Simulation summary

Bi2GeSb2Te4 (P-3m1) was studied in r2SCAN+D4, where its volume equals 32.3 Å³/atom.
AgBF5 (P4/n) was studied in r2SCAN+rVV10, where its net magnetic moment equals 0.00 μB/atom.
Within r²SCAN, EuS6Ta2 (P-3) is found to have a formation energy of -1.38 eV/atom.
O7Sc8 (P2/c) was studied in r²SCAN, where its net magnetic moment equals 0.00 μB/atom.
Within r²SCAN, Ge3LuNi (Cmmm) is found to have a net magnetic moment of 0.00 μB/atom.
CCo3Li (Pm-3m) was studied in GGA-PBEsol, where its shear modulus equals 106 GPa and its Young's modulus equals 272 GPa.
Within r²SCAN, BaMoS3 (P21/m) is found to have a volume of 27.0 Å³/atom.
Within r²SCAN, Mn2CrTeS2 (Ibam) is found to have a calculated band gap of 0.93 eV.
Within r²SCAN, Ruddlesden-Popper distrontium titanate (I4/mmm) is found to have a formation energy of -3.35 eV/atom. Experiment gives Sr2TiO4 (I4/mmm) a formation enthalpy of -2287.4 kJ/mol, or -3.3868 eV/atom (298 K).
Within r2SCAN+rVV10, GeLaP2 (P1) is found to have a calculated band gap of 0.39 eV.
Fe17O32Rb13 (C2) was studied in r2SCAN+U, where its formation energy equals -1.72 eV/atom.
Bi2Mg8Te5 (P3m1) was studied in r2SCAN+rVV10, where its formation energy equals -0.76 eV/atom.
CdOsSc2 (P4/mmm) was studied in r2SCAN+rVV10, where its formation energy equals -0.48 eV/atom.
La3Nb2Ge2 (Pmmm) was studied in r²SCAN, where its largest atomic moment equals 0.41 μB, its magnetisation equals 0.06 T and its size of the spin polarisation at Fermi level equals 17 %.
BiGaO3 (R3c) (temperature: 300) was studied in self-consistent phonons (a learned potential corrected by r2SCAN, on DFT's structure as the potential relaxed it when warm), where its lowest static frequency in the superlattice at 300 K by SCPH in a potential corrected to r2SCAN equals 34 cm⁻¹, its static frequency of the softest mode that doubles the cell at 300 K by SCPH in a potential corrected to r2SCAN equals 49 cm⁻¹, its static frequency of the lowest optical mode at Γ at 300 K by SCPH in a potential corrected to r2SCAN equals 77 cm⁻¹, its static frequency of the lowest optical mode at Γ, if it's polar, at 300 K by SCPH in a potential corrected to r2SCAN equals 77 cm⁻¹, its anharmonicity σ, with zero-point motion, at 300 K by SCPH in a potential corrected to r2SCAN equals 0.27 and its volume at 300 K by SCPH in a potential corrected to r2SCAN equals 12.27 Å³ per atom.
Within r²SCAN, Mo18Re6Se32Ti3 (P1) is found to have a density of 7.29 g/cm³, an energy above competing phases of 51 meV/atom and a cohesive energy of 4.75 eV/atom.